monoclinic NbMoS$_3$ (No. 11) by r2SCAN meta-GGA => N_4d(E$_F$) of Nb in states/(eV·Nb atom) 0.79, N_4d(E$_F$) of Mo in states/(eV·Mo atom) 0.33, N_3p(E$_F$) of S in states/(eV·S atom) 0.094
monoclinic Ca$_8$IrPd$_2$ (No. 12) by r2SCAN meta-GGA => N_3d(E$_F$) of Ca in states/(eV·Ca atom) 0.44, N_5d(E$_F$) of Ir in states/(eV·Ir atom) 0.18, N_4d(E$_F$) of Pd in states/(eV·Pd atom) 0.093
monoclinic Mg$_2$CuGa$_2$ (No. 12) by r2SCAN meta-GGA => N_3d(E$_F$) of Cu in states/(eV·Cu atom) 0.093, N_4s(E$_F$) of Ga in states/(eV·Ga atom) 0.061, N_4p(E$_F$) of Ga in states/(eV·Ga atom) 0.55
monoclinic Sr$_2$PdAu (No. 11) by r2SCAN meta-GGA => N_4d(E$_F$) of Sr in states/(eV·Sr atom) 0.39, N_4d(E$_F$) of Pd in states/(eV·Pd atom) 0.087, N_5d(E$_F$) of Au in states/(eV·Au atom) 0.031
rhombohedral SrPdGe$_2$ (No. 166) by r2SCAN meta-GGA => N_4d(E$_F$) of Sr in states/(eV·Sr atom) 0.33, N_4d(E$_F$) of Pd in states/(eV·Pd atom) 0.11, N_4s(E$_F$) of Ge in states/(eV·Ge atom) 0.020, N_4p(E$_F$) of Ge in states/(eV·Ge atom) 0.27
Pt2InSn2 (P63/mmc) by r2SCAN meta-GGA => N_5d(E$_F$) of Pt in states/(eV·Pt atom) 0.22, N_5s(E$_F$) of In in states/(eV·In atom) 0.051, N_5p(E$_F$) of In in states/(eV·In atom) 0.29, N_5s(E$_F$) of Sn in states/(eV·Sn atom) 0.079, N_5p(E$_F$) of Sn in states/(eV·Sn atom) 0.32
monoclinic IrPt$_2$B$_2$ (No. 12) by r2SCAN meta-GGA => N_5d(E$_F$) of Ir in states/(eV·Ir atom) 0.40, N_5d(E$_F$) of Pt in states/(eV·Pt atom) 0.29, N_2p(E$_F$) of B in states/(eV·B atom) 0.12
monoclinic Ta$_5$Nb$_2$Pt (No. 12) by r2SCAN meta-GGA => N_5d(E$_F$) of Ta in states/(eV·Ta atom) 0.69, N_4d(E$_F$) of Nb in states/(eV·Nb atom) 0.75, N_5d(E$_F$) of Pt in states/(eV·Pt atom) 0.30
tetragonal Sr$_2$Ag$_3$Zn$_4$Sn (No. 115) by r2SCAN meta-GGA => N_4d(E$_F$) of Sr in states/(eV·Sr atom) 0.87, N_4d(E$_F$) of Ag in states/(eV·Ag atom) 0.047, N_3d(E$_F$) of Zn in states/(eV·Zn atom) 0.007, N_5s(E$_F$) of Sn in states/(eV·Sn atom) 0.037, N_5p(E$_F$) of Sn in states/(eV·Sn atom) 0.53
LaNiIr (P-6m2) by r2SCAN meta-GGA => N_5d(E$_F$) of La in states/(eV·La atom) 0.082, N_4f(E$_F$) of La in states/(eV·La atom) 0.025, N_3d(E$_F$) of Ni in states/(eV·Ni atom) 0.36, N_5d(E$_F$) of Ir in states/(eV·Ir atom) 0.39
Zr4Ge2CN (P-3m1) by r2SCAN meta-GGA => N_4d(E$_F$) of Zr in states/(eV·Zr atom) 0.54, N_4s(E$_F$) of Ge in states/(eV·Ge atom) 0.020, N_4p(E$_F$) of Ge in states/(eV·Ge atom) 0.31, N_2p(E$_F$) of C in states/(eV·C atom) 0.060, N_2p(E$_F$) of N in states/(eV·N atom) 0.072
Ca2Pd3PtGe4 (P-4m2) by r2SCAN meta-GGA => N_3d(E$_F$) of Ca in states/(eV·Ca atom) 0.34, N_4d(E$_F$) of Pd in states/(eV·Pd atom) 0.27, N_5d(E$_F$) of Pt in states/(eV·Pt atom) 0.45, N_4s(E$_F$) of Ge in states/(eV·Ge atom) 0.058, N_4p(E$_F$) of Ge in states/(eV·Ge atom) 0.47
monoclinic Co$_3$Ni$_4$Rh (No. 12) by r2SCAN meta-GGA => N_3d(E$_F$) of Co in states/(eV·Co atom) 0.95, N_3d(E$_F$) of Ni in states/(eV·Ni atom) 0.85, N_4d(E$_F$) of Rh in states/(eV·Rh atom) 0.64
orthorhombic YMnGa$_4$ (No. 51) by r2SCAN meta-GGA => N_4d(E$_F$) of Y in states/(eV·Y atom) 0.38, N_3d(E$_F$) of Mn in states/(eV·Mn atom) 0.72, N_4s(E$_F$) of Ga in states/(eV·Ga atom) 0.041, N_4p(E$_F$) of Ga in states/(eV·Ga atom) 0.18
monoclinic Sc$_4$Co$_3$Sb$_4$ (No. 6) by r2SCAN meta-GGA => N_3d(E$_F$) of Sc in states/(eV·Sc atom) 0.34, N_3d(E$_F$) of Co in states/(eV·Co atom) 0.50, N_5s(E$_F$) of Sb in states/(eV·Sb atom) 0.003, N_5p(E$_F$) of Sb in states/(eV·Sb atom) 0.093
orthorhombic Li$_2$YbNb$_2$O$_7$ (No. 44) by r2SCAN meta-GGA => N_5d(E$_F$) of Yb in states/(eV·Yb atom) 0.022, N_4f(E$_F$) of Yb in states/(eV·Yb atom) 4.71, N_4d(E$_F$) of Nb in states/(eV·Nb atom) 0.26, N_2p(E$_F$) of O in states/(eV·O atom) 0.018
tetragonal La$_4$BiTe$_7$ (No. 115) by r2SCAN+rVV10 => N_5d(E$_F$) of La in states/(eV·La atom) 0.10, N_4f(E$_F$) of La in states/(eV·La atom) 0.041, N_6s(E$_F$) of Bi in states/(eV·Bi atom) 0.016, N_6p(E$_F$) of Bi in states/(eV·Bi atom) 0.43, N_5s(E$_F$) of Te in states/(eV·Te atom) 0.011, N_5p(E$_F$) of Te in states/(eV·Te atom) 0.13
orthorhombic pentacopper silicide (No. 65) by r2SCAN meta-GGA => N_3d(E$_F$) of Cu in states/(eV·Cu atom) 0.11, N_3p(E$_F$) of Si in states/(eV·Si atom) 0.54
orthorhombic ScHf$_5$Co$_6$ (No. 65) by r2SCAN meta-GGA => N_3d(E$_F$) of Sc in states/(eV·Sc atom) 0.31, N_5d(E$_F$) of Hf in states/(eV·Hf atom) 0.40, N_3d(E$_F$) of Co in states/(eV·Co atom) 0.14
hexagonal Ba$_5$In$_6$ (No. 187) by r2SCAN meta-GGA => N_5d(E$_F$) of Ba in states/(eV·Ba atom) 0.52, N_5s(E$_F$) of In in states/(eV·In atom) 0.031, N_5p(E$_F$) of In in states/(eV·In atom) 0.52
orthorhombic ordered ZrGa$_{0.5}$Al$_{2.5}$ (No. 55) by r2SCAN meta-GGA => N_4d(E$_F$) of Zr in states/(eV·Zr atom) 0.80, N_4s(E$_F$) of Ga in states/(eV·Ga atom) 0.084, N_4p(E$_F$) of Ga in states/(eV·Ga atom) 0.21, N_3p(E$_F$) of Al in states/(eV·Al atom) 0.20
hexagonal MgCo$_6$Ge$_6$ (No. 191) by r2SCAN meta-GGA => N_3d(E$_F$) of Co in states/(eV·Co atom) 0.51, N_4s(E$_F$) of Ge in states/(eV·Ge atom) 0.019, N_4p(E$_F$) of Ge in states/(eV·Ge atom) 0.15
orthorhombic CaIrZnAl (No. 38) by r2SCAN meta-GGA => N_3d(E$_F$) of Ca in states/(eV·Ca atom) 0.27, N_5d(E$_F$) of Ir in states/(eV·Ir atom) 0.33, N_3d(E$_F$) of Zn in states/(eV·Zn atom) 0.011, N_3p(E$_F$) of Al in states/(eV·Al atom) 0.50
tetragonal Ca$_4$SnSb (No. 123) by r2SCAN meta-GGA => N_3d(E$_F$) of Ca in states/(eV·Ca atom) 0.61, N_5s(E$_F$) of Sn in states/(eV·Sn atom) 0.009, N_5p(E$_F$) of Sn in states/(eV·Sn atom) 0.051, N_5s(E$_F$) of Sb in states/(eV·Sb atom) 0.006, N_5p(E$_F$) of Sb in states/(eV·Sb atom) 0.023